DFT results

PBE predicts that VTiTa2C4 (space group P2/m) (+2% biaxial strain in the (010) plane) has a volume per atom of 11 Å³ per atom.

PBEsol predicts that NbP2 (space group C2/m) has an enthalpy of formation of -0.8 eV/atom.